{"compound": "Hf4CN3", "space_group": "C2/m", "system": "C2/m order with 46% unlike pairs", "method": "DFT (r2SCAN)", "enthalpy of formation [eV atom⁻¹]": -1.84}
{"compound": "Ti3Ta5C4", "space_group": "P3m1, #156", "system": "biaxial ε∥ = -1%, (0001) plane", "method": "DFT (PBE)", "cell volume per atom [Å³/atom]": 13.3}